First-principles data

Formula, Space group, Case, Method, Result
kyanite (Al2SiO5), -, +2% uniaxial strain parallel to [001], PET-MAD-S 1.6 (machine-learned potential), "energy relative to the unstrained cell 3.346 meV/atom; uniaxial stress, positive in tension 5.888 GPa"
ScAlN2, R-3m, -, PBEsol, volume 10 Å³ per atom